CdZn<sub>2</sub>O<sub>3</sub> (space group Cmc2<sub>1</sub>, no. 36); B1WC; ΔH<sub>mix</sub> relative to ZnO (P63mc) and CdO (P63mc): 0.146 meV per atom